Mg2Hg (Pnma), neutral Hg interstitial, 24-atom cell
functional: PBEsol
largest displacement magnitude among host-lattice atoms: 1.413 Å

ordered Ge$_{0.25}$Si$_{0.75}$O$_2$ (Cmmm, no. 65), point defect He$_{i}^{×}$, 24-atom cell
functional: r2SCAN
largest displacement magnitude among host-lattice atoms: 0.254 Å

HfZrCN (P3m1), neutral H interstitial, 36-atom cell
functional: PBEsol
largest displacement magnitude among host-lattice atoms: 0.047 Å

ordered W$_{0.5}$Mo$_{0.5}$Se$_{1.5}$Te$_{0.5}$ (P3m1, no. 156), point defect H$_{i}^{×}$, 24-atom cell
functional: PBE+D3(BJ)
largest displacement magnitude among host-lattice atoms: 0.048 Å

SnIrO4 (I41md), neutral O interstitial, 24-atom cell
functional: PBEsol
largest displacement magnitude among host-lattice atoms: 0.661 Å

Pt (Fm-3m), neutral O interstitial, 27-atom cell
functional: PBEsol
largest displacement magnitude among host-lattice atoms: 0.240 Å

Ta$_2$Si (I4/mcm, no. 140), point defect H$_{i}^{×}$, 24-atom cell
functional: PBEsol
largest displacement magnitude among host-lattice atoms: 0.048 Å

TiNbC2 (P4/mmm), neutral O interstitial, 32-atom cell
functional: PBEsol
largest displacement magnitude among host-lattice atoms: 0.293 Å

Ga4P3N (P-43m), neutral N interstitial, 32-atom cell
functional: PBE
largest displacement magnitude among host-lattice atoms: 0.682 Å

rock-salt PbTe (Fm-3m), neutral Cu interstitial, 32-atom cell
functional: PBE
largest displacement magnitude among host-lattice atoms: 0.247 Å

YSc$_4$N$_5$ (R-3m, no. 166), point defect H$_{i}^{×}$, 30-atom cell
functional: PBEsol
largest displacement magnitude among host-lattice atoms: 0.129 Å

CuAu-I-type GaAs$_{0.5}$Sb$_{0.5}$, point defect F$_{i}^{×}$, 32-atom cell
functional: PBEsol
largest displacement magnitude among host-lattice atoms: 0.164 Å

ordered Ge$_{0.5}$Si$_{0.5}$O$_2$ (C222$_1$, no. 20), point defect F$_{i}^{×}$, 24-atom cell
functional: PBE
largest displacement magnitude among host-lattice atoms: 0.738 Å

ordered W$_{0.5}$Mo$_{0.5}$Te$_2$ (P-6m2, no. 187), point defect Mo$_{i}^{×}$, 24-atom cell
functional: rev-vdW-DF2
largest displacement magnitude among host-lattice atoms: 1.502 Å

Na$_4$HgP$_2$ (R-3m, no. 166), point defect P$_{i}^{×}$, 28-atom cell
functional: r2SCAN
largest displacement magnitude among host-lattice atoms: 2.393 Å

ordered Al$_{0.5}$Ga$_{0.5}$F$_3$ (P4/mmm, no. 123), point defect Al$_{i}^{×}$, 32-atom cell
functional: PBEsol
largest displacement magnitude among host-lattice atoms: 0.179 Å

fluorite CeO$_2$, point defect O$_{i}^{×}$, 24-atom cell
functional: PBEsol
largest displacement magnitude among host-lattice atoms: 0.169 Å

hexagonal-diamond Ge (P63/mmc), neutral O interstitial, under +1.2% of biaxial strain in the (0001) plane, 36-atom cell
functional: PBEsol
largest displacement magnitude among host-lattice atoms: 0.416 Å

ordered Cd$_{0.5}$Zn$_{0.5}$Te (P3m1, no. 156), point defect O$_{i}^{×}$, 36-atom cell
functional: PBE
largest displacement magnitude among host-lattice atoms: 0.537 Å

ordered LiCl$_{0.5}$Br$_{0.5}$ (P3m1, no. 156), point defect Li$_{i}^{×}$, 36-atom cell
functional: PBEsol
largest displacement magnitude among host-lattice atoms: 0.295 Å

spinel ZnGa$_2$O$_4$, point defect O$_{i}^{×}$, 28-atom cell
functional: PBE
largest displacement magnitude among host-lattice atoms: 0.691 Å

t-Se, point defect Se$_{i}^{×}$, 27-atom cell
functional: PBE+D3(BJ)
largest displacement magnitude among host-lattice atoms: 0.995 Å

ordered Cd$_{0.75}$Zn$_{0.25}$S (P-42m, no. 111), point defect Zn$_{i}^{×}$, under -0.5% of biaxial strain in the (001) plane, 32-atom cell
functional: PBEsol
largest displacement magnitude among host-lattice atoms: 0.159 Å

Hf$_5$CN$_4$ (I4/m, no. 87), point defect N$_{i}^{×}$, 30-atom cell
functional: PBE
largest displacement magnitude among host-lattice atoms: 0.305 Å